We ran PET-OMat-S+D3(BJ) (machine-learned potential) on Sb4Se3S3 (P2/m) and found that its K$_0$ is 36 GPa. When a (101) slab of tetragonal KFe$_2$As$_2$ (potassium iron arsenide) (I4/mmm) (7.1-Å-thick slab) is calculated with RPBE, the N(E) within ~0.2 eV of E$_F$ is 0.747 states/eV per atom, the DOS spin polarization near E$_F$ is -54.64 % and the maximum local spin moment is 2.106 μ_B. When the neutral sulfur self-interstitial in 1T-PtSSe (27-atom cell, μ$_i$ = μ$_i$(pure element)) is calculated with PBE+D3(BJ), the defect formation energy is 2.62 eV. We ran PBE on a film with its surfaces parallel to the (001) planes of intermetallic RhCo (t$_{film}$ ≈ 8 Å, surface ∥ parent {10-11}_hex, Ru replacing the outermost Co) and found that its magnetic moment per atom is 0.42 Bohr magnetons per atom. When monoclinic La$_2$SO$_6$ (001) (C2/c) (12.1-Å-thick slab) is calculated with PBE, the mean distance to the closest neighbouring atom is 1.860 Å, the slab thickness between the outermost nuclei is 10.60 Å and the closest atom–atom distance is 1.479 Å. When Nb is calculated with PBE, the N(E) within ~0.2 eV of E$_F$ is 1.439 states/eV per atom and the mean magnitude of the group velocity on the Fermi surface is 5.869 10⁵ m/s. When monoclinic BiSb$_3$Te$_6$ (Pm) is calculated with PET-MAD-S 1.6+D3(BJ) (machine-learned potential), the enthalpy of formation is -0.19 eV/atom. When a neutral vacant zinc site in cubic Zn$_4$Te$_3$S (P$\bar{4}$3m) (32-atom cell, μ$_i$ = μ$_i$(pure element)) is calculated with PBE (remark: doubtful: it includes the strain energy of another functional's geometry), the defect formation energy is 1.99 eV. When hcp Cs (0001) (17.6-Å-thick slab) is calculated with PBEsol (remark: doubtful: it includes the strain energy of another functional's geometry), the specific surface energy is 0.07 J/m2. When bromine at the sulfur position in tetragonal FeIn$_2$S$_4$ (iron indium sulfide) (I4$_1$/amd) (substitution level 1/16) is calculated with PET-OMat-S (machine-learned potential), the ΔE$_{sub}$ is -0.20 eV. We ran SevenNet-0 (machine-learned potential) on cubic ZnCdAl$_4$O$_8$ (zinc cadmium aluminum oxide) (F$\bar{4}$3m) and found that its K$_0$ is 182 GPa. We ran revPBE on a (010) slab of orthorhombic FeNiB$_2$ (iron nickel boride) (Pmn2$_1$) (5.1-Å-thick slab) and found that its work function Φ is 4.13 eV.